Computed values

compound	case	functional	remark	activation energy barrier [eV]
methylated amorphous SiO2 (a model of SiOCH), with 2.8 Si-CH3 and 1.4 OH per nm²	reaction C6H15OSi* + H* → C6H16OSi at a full inhibitor layer of butyl(dimethylamino)dimethylsilane (bound by SiMe2(nBu)(NMe2) + H* → SiC6H15* + C2H7N; 0.7 per nm²), 1.45 nm² cell	HSE06-D3(BJ)//r2SCAN+rVV10	r2SCAN+rVV10 missed its lab check on layers' densities and losses; from a constrained structure, not a true saddle; one patch of a glass that a learned potential made; the products lie above the transition state; the saddle may be that of another motion; the slab may have a lower form	5.91